{"formula": "Fe3Pb2 (0001)", "sg": "R-3m", "xc": "r²SCAN", "surface energy per unit area [J m⁻²]": 0.6}
{"formula": "beta-MgPd3 (100)", "xc": "r²SCAN", "surface energy per unit area [J m⁻²]": 1.6}
{"formula": "Cu2GeTeS2 (010)", "sg": "Imm2", "xc": "r²SCAN", "surface energy per unit area [J m⁻²]": 0.4}
{"formula": "In2AsP", "sg": "P-4m2", "case": "(100) surface", "xc": "r2SCAN+rVV10", "surface energy per unit area [J m⁻²]": 0.8}